Simulation summary

Q: What does rev-vdW-DF2 on r²SCAN+rVV10 geometries give for the reaction Al-O + NH3 → Al-NH2 + H-O of one molecule with one Al-O bond in amorphous Zr2Al2O7 (at one 1.96 Å bond picked as typical, with the attacked Al bonded to 5 O, and the leaving O to 1 Al and 2 Zr at angles of 102° and 139° to the bond) (remark: the same calculation in r2SCAN+rVV10 missed its lab check on reaction energies; a learned potential made the glass; other bonds change too; the search is unsure in glasses with a metal; the attacked bond doesn't fully break)?
A: The reaction energy relative to the gas-phase molecule and the pristine glass (negative = exothermic) is 1.71 eV.

Task: estimate the ωB97M-V/SMD//B3LYP-D4 with 12 explicit outer waters and a learned potential's vibrations result for the aqueous conversion of [WF6(H2O)] (capped trigonal prismatic, singlet) to [WF6(H2O)2] (square antiprismatic, singlet) (balanced by liquid water) (remark: not checked against measurements; unsure by about 10 kJ/mol; a species often fell apart among outer waters).
Answer: ΔG° at 25 °C 3.0 kJ mol⁻¹

Task: estimate the r²SCAN-D4//ωB97X-D3(BJ) result for the gas-phase reaction Si(CH3)3(N(CH3)2) + cyclo[NHSiH2NHSiH2] → Si(CH3)3(cyclo[NSiH2NHSiH2]) + HN(CH3)2 (second reactant: a molecular model of a silazane ring of two Si; surface modeled: silicon nitride) (remark: not checked against measurements; a structure keeps a stray imaginary mode).
Answer: molar reaction enthalpy Δ$_{r}$H at T = 298 K -29.0 kJ mol⁻¹

Task: estimate the HSE06 ΔSCF on r²SCAN+rVV10 geometries result for a Ga atom (bonded to 3 C, and to O of the surface) of intact adsorbed GaMe3 on monoclinic HfO$_{2}$(-111) hydroxylated to 2.3 bridged and 2.3 terminal OH groups/nm² (adsorbate coverage of 0.76 per nm²) (remark: not checked against measurements).
Answer: Ga 2p3/2 CLS (ref. Ga bound to 3 C in GaMe3 gas) -1.88 eV

Q: What does transition-state theory on optB88-vdW//r²SCAN+rVV10 give for MoO2Cl2 adsorbed on a full inhibitor layer of pyridine (bound by pyridine → C5H4N* + H*; 3.8 per nm²) on clean C54-TiSi$_{2}$(001) (surface cell area 1.57 nm², p = 10 Pa) (remark: not checked against measurements; it binds more strongly between the inhibitors; the adsorbed precursor is ionized, so this holds only at about one per cell; the slab has a lower form; with estimated vibrations)?
A: The log₁₀ of the equilibrium fractional surface coverage of the undissociated molecule at 400 °C, reactions excluded is -3.3.

Q: What does one-shot HSE06 on r²SCAN+rVV10 orbitals and geometries give for a free-standing (110) film of 8 cation layers cut from monoclinic (P21/c) ZrO2 (with 1 × (O replaced by 2 Cl) on each face per 39 Å² cell) (remark: this method missed its lab check; the k-mesh can miss a band edge)?
A: The E$_{vac}$ − E$_{VBM}$(bulk) averaged over both surfaces is 9.53 eV.

Task: estimate the r²SCAN+rVV10 result for pseudomorphic Os on Au(111).
Answer: film strain from lattice mismatch, own HCP (0001) reference (+ = tensile, − = compressive) 6.2 %

Task: estimate the transition-state theory on ωB97M-V//r²SCAN+rVV10 result for tricarbonyl(trimethylenemethane)ruthenium adsorbed on a full inhibitor layer of benzotriazole (bound by benzotriazole + NH2* → C6H4N3* + NH3; 3.4 per nm²) on amorphous Si$_{3}$N$_{4}$ with surface densities of 4.3 NH$_{2}$ and 4.3 NH per nm² (surface cell area 1.16 nm², p = 10 Pa) (remark: not checked against measurements; one patch of a glass that a learned potential made; the slab has a lower form; with estimated vibrations).
Answer: log₁₀ of the equilibrium fractional surface coverage of the undissociated molecule at 250 °C, reactions excluded -7.9

Q: What does rev-vdW-DF2 give for the reaction Ni(cyclo[CCHCHCHCH])(CH2CHCH2)* → Ni(CH2CHCH2)* + cyclo[CCHCHCHCH]* on Ni-terminated δ-Ni2Si(100) (axes b < a < c) (remark: this method puts whole depositions too far uphill)?
A: The ΔE$_{rxn}$ (species adsorbed separately) is 0.39 eV.

Task: estimate the PBE0-D3(BJ)//ωB97X-D3(BJ) result for the gas-phase dissociative electron attachment e⁻ + c-C5F10 → C5F9⁻ (SMILES F[C]1C(F)(F)C(F)(F)C(F)(F)C1(F)F) + F (parent molecule: decafluorocyclopentane) (remark: not checked against measurements).
Answer: thermochemical threshold at 0 K 1.56 eV

Task: estimate the PBE0-D3(BJ) on r²SCAN+rVV10 geometries result for the reaction Si-CH3 + HBr → Si-Br + CH4 of one molecule with one Si-CH3 bond in organosilicate glass (SiCOH) with two methyl groups to three Si (modelled as Si27C18O45H54) (at one 1.85 Å bond picked for a low transition state, with the attacked Si bonded to 3 O and 1 C, and the leaving C to 3 H and 1 Si at angles of 110°, 111° and 112° to the bond) (remark: not checked against measurements; the glass is a bond-switching model).
Answer: reactant complex energy with respect to the isolated molecule and the empty glass -0.35 eV

Q: What does PBEsol ΔSCF on HSE06 geometries give for a Si atom (bonded to 1 N at 1.63 Å and 3 O at 1.64 to 1.67 Å; 1.6 Å from the defect's centre; 2.2 Å into the amorphous SiO2 from the interface) at an N dangling bond (backed by two Si) (charge -1; 1.8 Å into the amorphous SiO2 from the interface) in a stack of nitrided SiO2 on Si(001) (remark: atoms' shifts narrowly missed their lab check; one small model of the interface; the frozen core made Si's shifts 12% too large in test molecules; includes this model's interface dipole)?
A: The Si 2p core-level shift relative to the mean binding energy inside defect-free Si is 1.57 eV, the initial-state contribution to the Si 2p core-level shift relative to the mean line position inside the defect-free Si is -0.24 eV and the final-state contribution to the Si 2p core-level shift relative to the mean line inside defect-free Si is 1.81 eV.

Q: What does PBE0-D3(BJ)//ωB97X-D3(BJ) give for the gas-phase dissociative ionization e⁻ + Nb(NtBu)Br → Nb(NtBu)⁺ + Br + 2 e⁻ (remark: not checked against measurements)?
A: The thermochemical threshold at 0 K is 10.51 eV.

Q: What does r²SCAN give for hcp Ru(0001) capped with a thin melt-quenched SiC layer (layer areal density 43 atoms/nm², average of 2 samples, 101 Å² in-plane cell) (remark: a learned potential made the layer)?
A: The average Ru-C bonding distance, added atoms to substrate atoms is 2.31 Å and the average Ru-Si bonding distance, added atoms to substrate atoms is 2.46 Å.

Q: What does r²SCAN give for an O atom (bonded to 1 Si at 1.63 Å and 1 Ti at 1.89 Å with an angle of 103°; 3.0 Å from the defect's centre; 2.1 Å into the amorphous SiO2 from the electrode's outer plane) at C on O's site (2.7 Å into the amorphous SiO2 from the electrode's outer plane) in a stack of TiN(001)/amorphous SiO$_{2}$/TiN(001) with an excess of 1.7 O atoms nm⁻² (remark: one small model of the interface; atoms move off their sites)?
A: The q$_{Bader}$(O) in the ground state is -1.41 e and the electron gain on the core-hole atom in bands within about 1 eV of the Fermi level is -0.01.

Q: What does r²SCAN+rVV10 give for AlMe2Cl adsorbed on bare amorphous Al2O3 (molecular adsorption, coverage 0.90 nm⁻²) (remark: not checked against measurements; one small patch, and a learned potential made the glass; counts from the monomer, though the vapour can be largely dimers; at best metastable, as a reacted form is lower in r2SCAN+rVV10)?
A: The adsorption energy, defined as E(adsorbate/surface) − E(surface) − E(free adsorbate) is -2.85 eV.